Calculated properties

## Mg<sub>4</sub>Zn<sub>2</sub>S<sub>3</sub>Se<sub>3</sub> (space group P3m1)
MACE-MPA-0 (machine-learned potential) results
remark: without LO-TO splitting
highest-frequency Γ mode without LO–TO splitting: 349 cm⁻¹

## RbBrF2 (space group P63/mmc), +0.75% shear strain between [0001] and [1-100]
GGA-PBEsol results
remark: without LO-TO splitting
highest-frequency Γ mode without LO–TO splitting: 507 cm⁻¹

## LaYSiSe (space group R3m)
PET-MAD-S 1.6 (machine-learned potential) results
remark: without LO-TO splitting
highest-frequency Γ mode without LO–TO splitting: 267 cm⁻¹

## ordered GaP<sub>0.8</sub>As<sub>0.2</sub> (space group I-4m2)
PET-OMAD-S+D3(BJ) (machine-learned potential) results
remark: without LO-TO splitting
highest-frequency Γ mode without LO–TO splitting: 381 cm⁻¹